Computed values

ZrSc5GaTe2 in Amm2
functional: SCAN
remark: doubtful: it includes the strain energy of another functional's geometry
mixing energy relative to Sc6GaTe2 and Zr6GaTe2 in the P-62m structure: -16.24 meV per atom

β-Sn3N4 in P63/m
functional: r2SCAN meta-GGA
V/N: 16.7 A^3/atom